DFT results

Si host + 1 C + 1 N + 2 H − 1 Si (q = −1, config. 698363)
functional: PBEsol
E_rel (start = 0): -1.57 eV